Calculated properties

TiAgB in Cmcm | HSE06 | density of states N(E) averaged over approximately E_F ± 0.2 eV 0.317 states/eV per atom
LaRh2B2N in I4/mmm | LDA | density of states N(E) averaged over approximately E_F ± 0.2 eV 0.168 states/eV per atom
tetragonal Al2GeZr in I4/mmm | MS-PBEl | density of states N(E) averaged over approximately E_F ± 0.2 eV 0.401 states/eV per atom | average band velocity magnitude at E_F 5.225 10⁵ m/s
Sc2RuCd2 in I4/mmm, on the lattice of Sc2RuZn2 | r2SCAN | density of states N(E) averaged over approximately E_F ± 0.2 eV 0.355 states/eV per atom
CaSc2Au3 in P4/mmm | HISS | density of states N(E) averaged over approximately E_F ± 0.2 eV 0.486 states/eV per atom
CoAlSi in P21/m | PBEsol | density of states N(E) averaged over approximately E_F ± 0.2 eV 0.481 states/eV per atom | VRH shear modulus G 83.26 GPa | E_VRH 211.5 GPa | ν_H 0.270 | longitudinal wave velocity of the polycrystalline aggregate 7.474 km s⁻¹ | transverse acoustic velocity v_T in polycrystalline form 4.196 km s⁻¹
orthorhombic AlPt2Sc3 in Immm | r2SCAN+SOC | density of states N(E) averaged over approximately E_F ± 0.2 eV 0.563 states/eV per atom
cubic Cr3Si in Pm-3n, (111) in-plane biaxial strain of -2% | r2SCAN | density of states N(E) averaged over approximately E_F ± 0.2 eV 0.630 states/eV per atom | average in-plane stress (tensile positive) -11.43 GPa
Ti3Pt4 in I4/mmm, +1.6% uniaxial strain along [100] | HSEsol | density of states N(E) averaged over approximately E_F ± 0.2 eV 0.490 states/eV per atom | strain energy E_s 1.388 meV per atom | tension-positive uniaxial stress 1.792 GPa
tetragonal Al3Co2Mg in P4/mmm, in the MgRu2Al3 lattice | HSE06 | density of states N(E) averaged over approximately E_F ± 0.2 eV 0.290 states/eV per atom | spin polarization around the Fermi energy -15.28 % | largest atomic spin magnetic moment 1.266 μB
orthorhombic BiCuO4 in Cmmm | WC | density of states N(E) averaged over approximately E_F ± 0.2 eV 0.399 states/eV per atom
tetragonal NiRu2 in I4/mmm, in the Ru2Pt lattice | PBEsol | density of states N(E) averaged over approximately E_F ± 0.2 eV 1.283 states/eV per atom | average band velocity magnitude at E_F 3.654 10⁵ m/s | intraband plasma frequency ω_p (isotropic average) 6.514 eV | intraband plasma frequency ω_p (E ∥ ab) 7.018 eV | intraband plasma frequency ω_p (E ∥ c) 5.364 eV | mean ρ_0 × λ over crystal directions 5.525 10⁻¹⁶ Ω m²
tetragonal NiSc2Zn in P4/mmm | AM05 | density of states N(E) averaged over approximately E_F ± 0.2 eV 0.646 states/eV per atom
tetragonal AgMgZn2 in P4/mmm | PBEsol | density of states N(E) averaged over approximately E_F ± 0.2 eV 0.302 states/eV per atom | average band velocity magnitude at E_F 11.48 10⁵ m/s | intraband plasma frequency ω_p (isotropic average) 8.904 eV | intraband plasma frequency ω_p (E ∥ ab) 9.111 eV | intraband plasma frequency ω_p (E ∥ c) 8.475 eV | mean ρ_0 × λ over crystal directions 8.012 10⁻¹⁶ Ω m²
orthorhombic B4ScTi in Immm | MS0 | density of states N(E) averaged over approximately E_F ± 0.2 eV 0.216 states/eV per atom
orthorhombic AlGaLiSc in Pmmm | PBEsol | density of states N(E) averaged over approximately E_F ± 0.2 eV 0.500 states/eV per atom | average band velocity magnitude at E_F 4.932 10⁵ m/s | VRH shear modulus G 45.31 GPa | E_VRH 111.3 GPa | ν_H 0.228 | longitudinal wave velocity of the polycrystalline aggregate 5.924 km s⁻¹